Computed values

| Compound | Symmetry | Case | Method | Remark | Cell spin magnetic moment [μ_B] | Largest on-site spin moment [μ_B] |
|---|---|---|---|---|---|---|
| SnGeO2 | P4/nmm | In substituting for Sn, 1 in 8 | rVV10 | doubtful: the moment doesn't fit the electron count, so bands are partly filled on this k-mesh | 0.777 | 0.087 |